With GGA-PBEsol, we obtain for Na3AuTe2 (space group R-3c) a ΘD (elastic) of 145.9 K.
With LDA, we obtain for Cs2MgIBr3 (space group Immm) (remark: doubtful: it includes the strain energy of another functional's geometry) a mixing enthalpy with respect to I4/mmm Cs2MgBr4 and I4/mmm Cs2MgI4 of 32.59 meV atom⁻¹.
Calculations on Mg2AlNbO6 (space group I4/m) with r²SCAN yield a calculated Eg of 4.04 eV.
Calculations on Ga2Al2PAs3 (space group Fmm2) with MS2 yield an E_form of -0.50 eV atom⁻¹.
With r2SCAN+SOC, we obtain for MgYZn2Ga (space group I-4m2) an E_form of -0.40 eV atom⁻¹.
Calculations on In3NAs2 (space group P3m1) ((10-10) in-plane biaxial strain of +2%) with GGA-PBEsol yield a density of states N(E) averaged over approximately EF ± 0.2 eV of 0.143 states/eV per atom, a strain-induced change in total energy of 6.249 meV atom⁻¹ and an average in-plane stress (tensile positive) of 2.147 GPa.
Calculations on Ge3S2Se2Te2 (space group P3m1) with r2SCAN+rVV10 yield a density of states N(E) averaged over approximately EF ± 0.2 eV of 0.500 states/eV per atom.
Calculations on Ga7AlSe8 (space group P3m1) with r2SCAN+D3(BJ) yield an orientationally averaged effective hole mass (harmonic average) of 0.372 m0.
Calculations on ZrMoSe3Te (space group P3m1) ((0001) in-plane biaxial strain of +1%) with r2SCAN+rVV10 yield an a of 3.552 Å, a lattice parameter c of 13.38 Å, a crystallographic density Dx of 6.268 g/cm³, a mean nearest-neighbour distance of 2.655 Å, a shortest center-to-vertex distance in the Te coordination polyhedron of 2.896 Å and a first-shell Te bond distance (max.) of 2.896 Å.
With PBEsol+DMFT, we obtain for LaPdGe (space group P63/mmc) a largest lasting magnetic moment of any d shell in the paramagnetic regime of 0.021 μB, a largest instantaneous d-shell moment m_inst of 0.751 μB and a QP mass enhancement of 1.010.
Calculations on Sc3Cu2Zn (space group P4/mmm) ([110] axis strained uniaxially by -1%) with r²SCAN yield a lowest q = 0 optical phonon frequency ν_opt (minus sign if imaginary) of 102.8 cm-1.
Calculations on ZrCo2P2 (space group I4/mmm) with PBEsol+SOC yield a density of states N(E) averaged over approximately EF ± 0.2 eV of 0.484 states/eV per atom, a largest local magnetic moment (spin contribution) of 0.499 μB and a largest orbital moment magnitude on any atom of 0.019 μB.